First-principles data

Within PBE, an ultrathin sheet of HfSn3Se6S2 (-1.5% biaxial strain in its plane) is found to have an electron affinity of 5.53 eV.

Within PBEsol, GeZr2NbO8 [P-4m2, No. 115] is found to have a formation energy of -2.73 eV per atom.

MgCu3O4 (magnesium copper oxide) [P-43m, No. 215] was studied in MACE-MPA-0 (machine-learned potential), where its bulk modulus equals 121 GPa.

AuGaSe2 (gold gallium selenide) [P-6m2, No. 187] was studied in PBE+D3, where its density of states within about 0.4 eV of the Fermi level equals 0.619 states/eV per atom.

Within PBE, intermetallic Y11Co4Bi9 [Cmmm, No. 65] is found to have a largest spin moment on one atom of 0.010 μB.

When CaTiO3 (Pnma) is measured, the band gap is 3.5 eV (approximate value). Within GW (G₀W₀@PBE), cubic calcium titanium oxide [Pm-3m, No. 221] is found to have a computed band gap of 3.42 eV.

Within r2SCAN, La3YN (lanthanum yttrium nitride) [Pm-3m, No. 221] (on the lattice of La3InN) is found to have a density of states within about 0.2 eV of the Fermi level of 0.844 states/eV per atom.

Within rSCAN, Sr2MgGe2O7 melilite (-0.5% uniaxial strain along [001]) is found to have a computed smallest direct gap of 4.431 eV.

Within PBEsol, Cs2PdI6 [Fm-3m] (+1% uniaxial strain along [110]) is found to have a volume of 38.8 Å³ per atom.

Within rev-vdW-DF2, AlSb2PTe5 [P-3m1] (P-3m1 order with 0% unlike pairs) is found to have a formation energy of -0.04 eV per atom.

Fe2RhPd [P4/mmm] was studied in MACE-MPA-0 (machine-learned potential) (remark: not the ground state), where its bulk modulus equals 162 GPa.

Pt3PdGeSi3 [Pm] (-1.5% biaxial strain in the (010) plane) was studied in PBEsol, where its computed band gap equals 0.00 eV.

In2NP [P-4m2, No. 115] was studied in PBEsol, where its volume equals 20.0 Å³ per atom.

Within r2SCAN, an ultrathin sheet of MnSb2F12 (+0.75% uniaxial strain in its plane, at right angles to a shortest lattice vector) is found to have a computed band gap of 2.89 eV.

BVO4 [I-4] (at 2 GPa) was studied in MS2 (remark: doubtful), where its mean electron effective mass equals 4.16 electron masses.

Within PBE, intermetallic CuCoNi2Al4 [Pmmm, No. 47] (-1% uniaxial strain along [010]) is found to have a density of states within about 0.2 eV of the Fermi level of 0.469 states/eV per atom.

Within PBE+D3(BJ), ordered Sb2S1.5Te1.5 [C2/m, No. 12] is found to have a lattice constant a of 20.14 Å, a lattice constant b of 4.072 Å, a lattice constant c of 6.905 Å, a density of 5.683 g/cm³, a mean distance to the nearest neighbour of 2.770 Å and a β of the conventional cell of 94.46 °.

Within PBEsol, cobalt(II) metaphosphate [C2/c, No. 15] is found to have a largest spin moment on one atom of 2.630 μB.

Co3Ni5B4 [Amm2] was studied in PET-OMat-S (machine-learned potential) (remark: without LO-TO splitting), where its highest zone-center phonon frequency equals 540 cm⁻¹.

As measured, LiI (Fm-3m) has a band gap of 6.1 eV (NaCl structure). rock-salt lithium iodide was studied in GW (G₀W₀@LDA), where its computed band gap equals 6.11 eV.

Within PBE0, ordered K0.5Na0.5Cl [P-3m1, No. 164] (+1.5% biaxial strain in the (0001) plane, other dimensions held) is found to have a computed band gap of 6.92 eV.

In the lab, unstrained SbNbO4 (stibiocolumbite, Pna21) shows a refractive index of 2.3977 (at 589 nm, least principal value, natural mineral, may contain Ta). SbNbO4 [Pna21] (+1% biaxial strain in the (001) plane, other dimensions held) was studied in r2SCAN, where its lowest optical phonon at the zone centre (negative if imaginary) equals 37.04 cm⁻¹, its mean electronic relative permittivity equals 5.489 and its long-wavelength refractive index (mean over directions) equals 2.343.

Within PBE, In2NAs [P3m1] (-0.5% biaxial strain in the (10-10) plane) is found to have a density of states within about 0.2 eV of the Fermi level of 0.191 states/eV per atom.

Hf3NbO8 [Pmm2] (-2.25% uniaxial strain along [001]) was studied in PBE, where its computed band gap equals 0.00 eV.